Calculated properties

Sc6TeSe5 [C2/m] was studied in DFT-r2SCAN, where its calculated band-gap energy equals 0.0 eV. Within DFT-HSE06, LaMn7O12 [C2/m] is found to have a calculated band-gap energy of 0.1 eV. MoTa4S8 [P-3m1] was studied in DFT-HSE06, where its calculated band-gap energy equals 0.0 eV. Within DFT-HSE06, Li2AgZnF6 [P1] is found to have a calculated band-gap energy of 2.9 eV. Within DFT-HSE06, IrLuRa2O6 [Fm-3m] is found to have a calculated band-gap energy of 0.9 eV. CuYbCs2Cl6 [Fm-3m] was studied in DFT-HSE06, where its calculated band-gap energy equals 1.2 eV. Li2BaMgP2O8 [P-3] was studied in DFT-HSE06, where its calculated band-gap energy equals 7.9 eV. Within DFT-HSE06, BiNdBa2O6 [C2/m] (remark: 4f levels left out) is found to have a calculated band-gap energy of 3.5 eV. SrGa2P2 [R-3m] was studied in DFT-HSE06, where its calculated band-gap energy equals 0.6 eV. Within DFT-HSE06, MnCaSi [P4/nmm] is found to have a calculated band-gap energy of 0.4 eV. Within DFT-HSE06, Na3Ga3GeO8 [R-3m] is found to have a calculated band-gap energy of 5.2 eV. Within DFT-HSE06, UNa2Sb2S6 [C2/m] is found to have a calculated band-gap energy of 2.1 eV. Within DFT-r2SCAN, Zr2Mg2Y3 [Cmmm] is found to have a calculated band-gap energy of 0.0 eV. Zn6Au2Zr [C2/m] was studied in DFT-r2SCAN, where its calculated band-gap energy equals 0.0 eV. Within DFT-r2SCAN, Ba3PaF10 [Cmcm] is found to have a calculated band-gap energy of 0.9 eV. AuNiLa4 [P21/m] was studied in DFT-r2SCAN, where its calculated band-gap energy equals 0.0 eV.